Simulation summary

[LDA] Al5As2P2Sb (No. 44) (remark: doubtful: it includes the strain energy of another functional's geometry): energy of mixing from Al5As4Sb and Al5P4Sb in the Imm2 structure = 2.493 meV/atom